Computed values

Within PBE, In₂Ga₃AlSb₄As₂ in Cm, No. 8 (remark: doubtful: it includes the strain energy of another functional's geometry) is found to have an In₂Ga₃AlAs₆–In₂Ga₃AlSb₆ mixing energy (Cm endmembers as reference) of 28.43 meV/atom.